Computed values

Within PET-OMAD-S+D3(BJ) (machine-learned potential), CsInO2 (space group R3m) is found to have a frequency of the lowest Γ-point optical mode (negative values denote imaginary frequencies) of 60.05 cm-1.

Within GGA-PBEsol, tetragonal RbClF (space group I4/mmm, No. 139) is found to have a frequency of the lowest Γ-point optical mode (negative values denote imaginary frequencies) of 45.45 cm-1, an average electronic part of the relative permittivity of 2.679, a direction-averaged n(0) of 1.637 and a birefringence n_∥ − n_⊥ relative to the optic axis of 0.449.

Within rVV10, Ti2Mo2S5Se3 (space group P3m1) (+2.25% shear strain between [11-20] and [1-100]) is found to have a frequency of the lowest Γ-point optical mode (negative values denote imaginary frequencies) of 14.10 cm-1.

tetragonal Ru2Al3 (space group I4/mmm, No. 139) (+1% axial strain in the [100] direction) was studied in PET-OMat-S (machine-learned potential), where its frequency of the lowest Γ-point optical mode (negative values denote imaginary frequencies) equals 140.3 cm-1.

Within PET-OMat-S (machine-learned potential), layered hexagonal MgMoN2 (+2.4% (11-20) biaxial strain, out-of-plane dimension fixed) is found to have a frequency of the lowest Γ-point optical mode (negative values denote imaginary frequencies) of 101.9 cm-1.

In2Al2P3Sb (space group R3m) was studied in HSE06 hybrid DFT, where its frequency of the lowest Γ-point optical mode (negative values denote imaginary frequencies) equals 45.92 cm-1.

Within r2SCAN meta-GGA, epsilon-FeSi-type nickel monosilicide (-2.4% axial strain in the [111] direction) is found to have a frequency of the lowest Γ-point optical mode (negative values denote imaginary frequencies) of 120.4 cm-1.

Within PET-OMAD-S (machine-learned potential), Sn2CGe (space group R3m) is found to have a frequency of the lowest Γ-point optical mode (negative values denote imaginary frequencies) of 31.67 cm-1.